GGA-PBEsol gives TiTaW2 (P-3m1) a density of states within about 0.4 eV of the Fermi level of 0.998 states/eV per atom.

BLYP predicts that TaTi2RuO8 (Pmmm) has a density of states within about 0.4 eV of the Fermi level of 0.385 states/eV per atom, a spin polarisation near the Fermi level of -36.89 % and a largest spin moment on one atom of 0.855 μB.

r2SCAN+rVV10 gives TaW5CN5 (P3m1) a density of states within about 0.4 eV of the Fermi level of 0.367 states/eV per atom.

WC gives Ga3Al3N3As2P (P31m) a density of states within about 0.4 eV of the Fermi level of 0.120 states/eV per atom.

GGA-PBE predicts that Li4Sr (P6_3/mmc) has a density of states within about 0.4 eV of the Fermi level of 0.638 states/eV per atom.

LAK gives TiNbSi4 (Pmma) (-1.5% isotropic strain within the (001) plane) a density of states within about 0.4 eV of the Fermi level of 0.315 states/eV per atom.

PW91 gives MgBi2O5 (Cmcm) a density of states within about 0.4 eV of the Fermi level of 0.371 states/eV per atom.

GGA-PBE gives Si3N2P2 (Pm) a density of states within about 0.4 eV of the Fermi level of 0.102 states/eV per atom.

PBE+D3(BJ) predicts that Ti3ReS8 (P-6m2) (in the Mo3ReS8 lattice) (remark: doubtful) has a density of states within about 0.4 eV of the Fermi level of 0.424 states/eV per atom and a spin polarisation near the Fermi level of 4.27 %.

MS2 predicts that PtNiGe (Pm) (-0.8% biaxial strain in the (010) plane) has a density of states within about 0.4 eV of the Fermi level of 0.288 states/eV per atom.

PBE+D3(BJ) predicts that Sb (R-3m) (P21/m symmetry prior to optimization) (remark: doubtful) has a density of states within about 0.4 eV of the Fermi level of 0.467 states/eV per atom and an energy relative to the R-3m structure of 30.05 meV/atom.

LDA predicts that Al8C3Sn3 (C2/m) (remark: doubtful) has a density of states within about 0.4 eV of the Fermi level of 0.255 states/eV per atom.

rev-vdW-DF2 gives PMnO3 (P4mm) (remark: not the ground state; doubtful) a density of states within about 0.4 eV of the Fermi level of 0.655 states/eV per atom.

r2SCAN+D3(BJ) predicts that Y2Bi2SbCl (P3m1) has a density of states within about 0.4 eV of the Fermi level of 0.670 states/eV per atom.

r²SCAN gives HfTa3O8 (R-3) (pressure: 4.5 GPa) a density of states within about 0.4 eV of the Fermi level of 0.604 states/eV per atom.

GGA-PBEsol gives IrPt7Si8 (Pm) a density of states within about 0.4 eV of the Fermi level of 0.240 states/eV per atom.